Calculated properties

NbVO₅ [Ama2]
functional: DFT-LDA
remark: doubtful
hole mass (harmonic mean over directions): 3.163 m_e

SnGe₃S₃Te [Pm]
functional: MVS
hole mass (harmonic mean over directions): 0.700 m_e